Computed values

| Crystal | Symmetry | System | Functional | Remark | Surface energy γ [J/m2] |
|---|---|---|---|---|---|
| Sc3PdGa2(101) slab | P4/mmm | slab thickness = 12.6 Å | PET-MAD-S 1.6 (machine-learned potential) | - | 1.45 |
| RbSnCl3(100) slab | P2_1/m | slab thickness = 22.0 Å | PBEsol+D3 | doubtful: it includes the strain energy of another functional's geometry | 0.28 |
| ScPd2Ga(10-10) slab | P6_3/mmc | slab thickness = 7.4 Å | r²SCAN | - | 1.74 |
| Cu4ZnAl(010) slab | C2/m | slab thickness = 7.0 Å | HSE06 | doubtful: it includes the strain energy of another functional's geometry | 1.47 |
| PrZnSbO | P4/nmm | (101) surface, 7.5 Å film | PBEsol | - | 0.68 |
| Sc5Sb4S | I4/mmm | (001) surface, 14.2 Å film | optB88-vdW | doubtful: it includes the strain energy of another functional's geometry | 0.72 |
| HgZn3Te4(010) slab | Cm | slab thickness = 6.5 Å | BEEF-vdW | doubtful: it includes the strain energy of another functional's geometry | 0.25 |
| ZrPtSi(10-10) slab | P6_3mc | slab thickness = 3.6 Å | PBEsol | - | 2.27 |
| Sc2Te3(010) slab | Immm | slab thickness = 8.7 Å | r2SCAN+SOC | doubtful: it includes the strain energy of another functional's geometry | 0.32 |
| CaPtSn(10-10) slab | P-62m | slab thickness = 6.4 Å | HSE12s | doubtful: it includes the strain energy of another functional's geometry | 0.92 |
| PdF3(10-10) slab | P321 | slab thickness = 15.6 Å | LDA | doubtful: it includes the strain energy of another functional's geometry | 0.42 |
| CaPdZn2Ge(100) slab | Imm2 | slab thickness = 8.3 Å | r²SCAN | - | 0.95 |